Computed values

Calculations on a nearest-neighbor Lu_Hf–Sn_Hf pair in monoclinic hafnia [P2_1/c, monoclinic] (charge +1, spin 1, about C1 symmetry, nucleus: Hf with 7 O at 2.01 to 2.34 Å, 3.77 Å from the atom with the most spin) with PBEsol on HSE06 geometries (remark: the isotropic part lacks core polarization) yield an isotropic hyperfine coupling constant of ¹⁷⁷Hf of -8.75 MHz and a ¹⁷⁷Hf anisotropic hyperfine parameter b (A∥ = a + 2b) of 0.75 MHz.